H-covered Si(001)-2×1, reaction SiH3(g) + H* → SiH4(g) (abstraction by a radical) at a surface Si atom, 2.36 nm² cell
functional: transition-state theory on r²SCAN+rVV10
remark: this method missed its lab check on barriers; a barrierless path may exist
log10 of the rate of crossing the barrier in s⁻¹ (from the gas at 1 Torr, per free site, 400 °C): 4.3
log10 of the rate of crossing the barrier in s⁻¹ (from the gas at 1 Torr, per free site, 600 °C): 4.2
log10 of the rate of crossing the barrier in s⁻¹ (from the gas at 1 Torr, per free site, 800 °C): 4.2
log10 of the rate of crossing the barrier in s⁻¹ (from the gas at 1 Torr, per free site, 1000 °C): 4.2

hydroxylated α-cristobalite SiO2(101) surface with a single-silanol density of 4.9 OH/nm², etch step (*O)2SiF2 + HCl(g) → (*O)SiClF2 + *OH (HCl breaking the Si-O back bond; once the site has reacted with 1 HF), 1.63 nm² cell
functional: transition-state theory on HSE06-D3(BJ)//r²SCAN+rVV10
remark: r2SCAN+rVV10 missed its lab check on barriers
log10 of the rate of crossing the barrier in s⁻¹ (from the gas at 1 Torr, per free site, 25 °C): -17.4
log10 of the rate of crossing the barrier in s⁻¹ (from the gas at 1 Torr, per free site, 250 °C): -9.0
log10 of the rate of crossing the barrier in s⁻¹ (from the gas at 1 Torr, per free site, 600 °C): -4.5
log10 of the rate constant of crossing the barrier in s⁻¹ (from the adsorbed state, 25 °C): -15.3
log10 of the rate constant of crossing the barrier in s⁻¹ (from the adsorbed state, 250 °C): -3.7
log10 of the rate constant of crossing the barrier in s⁻¹ (from the adsorbed state, 600 °C): 2.5